Simulation summary

monoclinic Pt5Pd7 [C2/m, No. 12]
functional: r2SCAN
interband ε2 (0.5 eV): 155
interband ε2 (0.75 eV): 62
interband ε2 (1 eV): 40
interband ε2 (1.25 eV): 30
interband ε2 (1.5 eV): 23
interband ε2 (2 eV): 16